- Ti at the (11-21)[1-100] symmetric tilt grain boundary of hcp Ru, areal solute density 1/0.84 nm⁻²: RPBE (remark: only its sign in r2SCAN was checked against measurements) effect of solute on work of separation, per solute atom, Rice-Wang (positive = cohesion-enhancing, negative = embrittling), without solute rearrangement to other surface sites -0.14 eV
- Al at the [001] Σ13 (510) symmetric tilt grain boundary in bcc Mo, areal solute density 1/0.76 nm⁻²: DFT-PBEsol (remark: only its sign in r2SCAN was checked against measurements) Δ(2γ_int) per solute atom in the Rice-Wang model, solute at its most stable site on either fracture surface (negative = embrittling) -1.00 eV
- interstitial C at the coincidence interface of C54 TiSi2(001) with Ta-terminated WC-type TaN(0001), one solute atom per 1.38 nm², matched at 7:19 surface cells, rotated by 4.2°, TaN strained by -1.2% and -1.8%, with a the shortest axis and c the longest: RPBE (remark: the same calculation in r2SCAN missed its lab check; an idealized interface, with no sites tried inside the TaN; the conductor would break within itself first) Rice-Wang change in work of separation per solute atom, solute on the TaN fracture surface (negative if embrittling) -0.21 eV
- TiSi2 (Strukturbericht C54), (113) twin boundary, C on Si site, 1 solute atom per 0.72 nm², axes chosen with a < b < c: RPBE (remark: not checked against measurements; the fracture surfaces are metastable) effect of solute on work of separation, per solute atom, Rice-Wang (positive = cohesion-enhancing, negative = embrittling), without solute rearrangement to other surface sites -0.12 eV
- O segregated at the Σ3 (112)[1-10] symmetric tilt grain boundary in fcc Ir, areal solute density 1/0.72 nm⁻²: DFT-PBEsol (remark: only its sign in r2SCAN was checked against measurements) Δ(2γ_int) per solute atom in the Rice-Wang model, solute at its most stable site on either fracture surface (negative = embrittling) -3.88 eV
- interfacial Si at coincident Mo(001)/TiN(001), 0.79 nm² of interface per solute atom, surface cell ratio 8:9, relative rotation 45°, residual TiN strain -0.7% / -0.7%: DFT-r2SCAN (remark: this method missed its lab check; an idealized interface, with no sites tried inside the TiN) Rice-Wang change in work of separation per solute atom, solute on the TiN fracture surface (negative if embrittling) 3.01 eV, solute effect on work of separation, ΔW_sep per unit area, solute on the TiN cleavage surface 0.61 J/m^2
- titanium at the coincidence-site-lattice interface between copper (111) and titanium-terminated TiN(111), 0.66 nm² of interface per solute atom, surface cell ratio 4:3, relative rotation 30°, residual TiN strain -2.4% / -2.4%: DFT-r2SCAN (remark: this method missed its lab check; an idealized interface, with no sites tried inside the TiN; the conductor would break within itself first) Rice-Wang ΔW_sep per solute, solute retained on the cleaved Cu surface (< 0 embrittling) 0.23 eV, change in ideal work of separation per area, solute remaining on the Cu surface 0.06 J/m^2
- nitrogen interstitial at the coincident-site interface joining RuAl(110) to the Ta-terminated WC-type TaN(0001) face, 1.51 nm² of interface per solute atom, surface cell ratio 6:10, relative rotation 24.7°, residual TaN strain 1.6% / -0.5%: DFT-r2SCAN (remark: this method missed its lab check; an idealized interface, with no sites tried inside the TaN; its electronic state is unsure; the host has moments that may be an artifact; the conductor would break within itself first) Rice-Wang change in work of separation per solute atom, solute on the TaN fracture surface (negative if embrittling) -1.81 eV, solute effect on work of separation, ΔW_sep per unit area, solute on the TaN cleavage surface -0.19 J/m^2
- grain-boundary C in fcc Cu (Σ7 twist, (111) plane), areal solute density 1/1.16 nm⁻²: DFT-r2SCAN (remark: only its sign was checked against measurements) effect of solute on work of separation, per solute atom, Rice-Wang (positive = cohesion-enhancing, negative = embrittling), without solute rearrangement to other surface sites 0.73 eV, work of separation with solute minus that without, per area (solute not moved to another surface site after cleavage) 0.10 J/m^2
- hydrogen atom in an interstitial hole at the Σ5 (310)[001] symmetric tilt coincidence-site-lattice boundary in CsCl-structure RuAl, areal solute density 1/0.84 nm⁻²: DFT-r2SCAN (remark: not checked against measurements) Δ(2γ_int) per solute atom in the Rice-Wang model, solute at its most stable site on either fracture surface (negative = embrittling) -0.66 eV, change in work of separation per area, solute in the most favourable surface site on either side of the fracture -0.13 J/m^2, solute segregation energy to the free surface of RuAl, interstitial bulk reference, most favourable site on either fracture surface (negative favours segregation) -1.12 eV
- Cu substituting for W at the (112)[1-10] symmetric tilt grain boundary in C11b WSi2, one solute atom per 0.82 nm²: DFT-PBEsol (remark: not checked against measurements) effect of solute on work of separation, per solute atom, Rice-Wang (positive = cohesion-enhancing, negative = embrittling), without solute rearrangement to other surface sites -2.08 eV
- B_Si substitutional defect at the coincidence-site interface of tetragonal-phase WSi2(110) and N-terminated TiN(111), 0.71 nm² of interface per solute atom, surface cell ratio 4:9, relative rotation 0.2°, residual TiN strain 1.2% / 0.4%: DFT-PBEsol (remark: the same calculation in r2SCAN missed its lab check; an idealized interface, with no sites tried inside the TiN) Rice-Wang change in work of separation per solute atom, solute on the TiN fracture surface (negative if embrittling) 2.57 eV
- interstitial B at the Σ5 (310)[001] symmetric tilt grain boundary in fluorite NiSi2, one solute atom per 0.92 nm²: RPBE (remark: not checked against measurements; the fracture surfaces are metastable; the cut leaves faces that lie above the crystal's plain ones) Δ(2γ_int) per solute atom in the Rice-Wang model, solute at its most stable site on either fracture surface (negative = embrittling) -0.01 eV
- chlorine on Sc sites in the Al3Sc(111) / Ta-terminated WC-type TaN(0001) coincidence interface, 0.87 nm² of interface per solute atom, surface cell ratio 1:4, relative rotation 0°, residual TaN strain -1.6% / -1.6%: DFT-r2SCAN (remark: this method missed its lab check; an idealized interface, with no sites tried inside the TaN; the host has moments that may be an artifact; the conductor would break within itself first) Rice-Wang change in work of separation per solute atom, solute on the TaN fracture surface (negative if embrittling) -3.10 eV, solute effect on work of separation, ΔW_sep per unit area, solute on the TaN cleavage surface -0.57 J/m^2
- interstitial F at the coincidence interface of Si-terminated CoSi2(111) with β-Si3N4(0001), 0.49 nm² of interface per solute atom, surface cell ratio 4:1, relative rotation 0°, residual Si3N4 strain -1.2% / -1.2%: RPBE (remark: the same calculation in r2SCAN missed its lab check; an idealized interface, with no sites tried inside the Si3N4; the fracture surfaces are metastable) Rice-Wang change in work of separation per solute atom, solute on the CoSi2 fracture surface (negative if embrittling) -1.75 eV
- interstitial H at the coincidence interface of C54 TiSi2(001) with two sheets of graphene, one solute atom per 0.59 nm², matched at 1:4 surface cells, rotated by 0.1°, graphene strained by -2.8% and -3.4%, with a the shortest axis and c the longest: r2SCAN+rVV10 (remark: the same calculation in r2SCAN missed its lab check; an idealized interface, with no sites tried inside the graphene) strengthening/embrittling energy per solute atom in the Rice-Wang model (solute on the cleaved graphene face, embrittling when negative) 1.69 eV, change in the work of separation per area (solute on the graphene fracture surface) 0.46 J/m²